First-principles data

| Formula | Case | Method | Average Si–O bond length over 4 bonds to the defect Si [Å] | Total spin magnetic moment [μB] |
|---|---|---|---|---|
| monoclinic zirconium dioxide | nearest-neighbor La$_\text{Zr}$–Si$_\text{Zr}$ pair, defect charge -1, C1 point symmetry | r²SCAN | 1.655 | 0 |